PBEsol run on tetragonal magnesium aluminum selenide (MgAl2Se4) (P-42m), ordered P-42m structure finished: computed band gap = 2.03 eV
MN15-L run on cubic intermetallic Ti3Cr5 (Im-3m), constrained to the V3Cr5 lattice (remark: doubtful) finished: computed band gap = 0.00 eV
BLYP run on monoclinic intermetallic Au6InSn2 (C2/m), +0.75% shear, axes [100] and [010] finished: computed band gap = 0.00 eV
B3LYP run on trigonal Ge2As2Te5 (P-3m1), [0001] axis strained by +1.5%, remaining dimensions unchanged finished: computed band gap = 1.09 eV